Cu2BaO2 (space group I4_1/amd), gap: HSE06, wavelength: 589, thickness: 500 / an independent-particle absorption spectrum (r2SCAN, shifted to HSE06's gap) / theoretical optical absorption edge minus bandgap 0.17 eV / refractive index at 589 nm 2.37 / Δn at 589 nm 0.048
Cr2SiO8 (space group P-3) / r2SCAN+rVV10 / theoretical electronic band gap 2.36 eV
Ga3AlAs4 (space group I-42m), (102) surface / DFT-r2SCAN / E_vac − E_VBM 5.29 eV
CdTl2Te2 (space group P2_1/c) / an optimally tuned hybrid (PBE-based, with a spin-orbit correction) / min. direct gap minus E_g (optimally tuned hybrid DFT) 0.28 eV
AgLaBaTe3 (space group Pnma) / r2SCAN+rVV10 / heat of formation -1.56 eV atom⁻¹
TcTiHf (space group Imma) / DFT-r2SCAN / ρ_calc 10.30 g/cm3 / E_compound − E_competing phases 45 meV atom⁻¹ / cohesive energy 6.15 eV atom⁻¹ / Fermi-level density of states 0.97 per eV per atom
GaRh3La2 (space group R-3m) / DFT-r2SCAN / modulus of rigidity 41 GPa / elastic modulus 111 GPa
Al2Te5 (space group I4/m) / DFT-HSE06 / theoretical direct gap E_g^dir 2.01 eV / theoretical fundamental gap including spin–orbit effects 1.58 eV